We ran r²SCAN on the complex formed by a vacancy on the silicon sublattice and a vacancy on the germanium sublattice in zinc-blende Si0.5Ge0.5 (atomically ordered alloy, global-minimum geometry for each charge state q) (remark: the spin is unsure; not checked against measurements) and found that its relaxation volume (charge -3, Fermi level at the valence band top) is -32.7 Å³, its relaxation volume (charge -3, Fermi level at the conduction band bottom) is -24.2 Å³, its slope of the formation energy with tensile biaxial strain in the (001) plane (charge -3, Fermi level at the valence band top, minimum over orientations) is 186 meV/%, its slope of the formation energy with tensile biaxial strain in the (001) plane (charge -3, Fermi level at the valence band top, maximum over orientations) is 242 meV/%, its slope of the formation energy with tensile strain under uniaxial stress along [110] (charge -3, Fermi level at the valence band top, minimum over orientations) is 64 meV/% and its slope of the formation energy with tensile strain under uniaxial stress along [110] (charge -3, Fermi level at the valence band top, maximum over orientations) is 163 meV/%.